Calculated properties

[r2SCAN on HSE06 geometries] wurtzite gallium mononitride [P6₃mc], substitutional P on the N site neighboring substitutional Mg on the Ga site, charge 0, spin 1/2, about C3v symmetry, nucleus: Ga with 4 N at 1.93 to 1.98 Å, 4.92 Å from the atom with the most spin, mean of 3 alike (remark: rough, as it's sensitive to the k-mesh; the isotropic part lacks core polarization; in a test radical the isotropic part was over 25% off the all-electron value): isotropic ⁶⁹Ga hyperfine coupling a = -8.11 MHz, axial ⁶⁹Ga hyperfine coupling b (A∥ = a + 2b) = 3.20 MHz